Calculated properties

Calculations on cubic PbSe(100) with an orthorhombic IrSi(101) overlayer with r²SCAN+rVV10 yield a minimum atom–atom distance between film and substrate of 2.32 Å and an interface dipole barrier of 0.82 eV.